When I4 Mn1 Pb1 (#166) is calculated with DFT-r2SCAN, the self-consistent anisotropy field B_a at the r2SCAN level is 0.4 T, the dimensionless magnetic hardness calculated self-consistently with r²SCAN is 0.84, the upper bound on the magnetic energy product calculated self-consistently with r²SCAN is 13 kJ/m³ and the magnetization μ_0M (r2SCAN) is 0.26 T. We ran DFT-r2SCAN on Bi1 K1 Li2 (#59) and found that its volume per atom is 29.1 Å³/atom. We ran DFT-PBE on B33 HfPt (#63) and found that its B_0 is 176 GPa. We ran DFT-PBE on Cl6 Ti1 V1 (#43) and found that its E_f is -1.49 eV per atom. We ran DFT-r2SCAN on Cu1 Ga1 Se4 Sn1 (#82) and found that its clamped-ion permittivity ε_∞ computed with the r2SCAN functional is 9.30. When CsYRh2Te6 (P-31m) is calculated with r2SCAN+rVV10, the E_f is -0.81 eV per atom. We ran PBEsol+DMFT at 600 K with J = 0.35 eV, paramagnetic on Mn1 O3 Tc1 (#161) (j: 0.35, double counting: following, kelvin: 600) and found that its E_g (DMFT, paramagnetic) is 0.6 eV, its DMFT long-time local moment along one axis in the paramagnetic state, maximum over sites is 4.8 μ_B and its maximum instantaneous local moment along a single axis (DMFT) is 4.79 μ_B. We ran PBE linear response, mean field on Ba2 Fe1 O6 Re1 (#186) (transition: Curie) and found that its mean-field Curie temperature from linear-response theory is 755 K.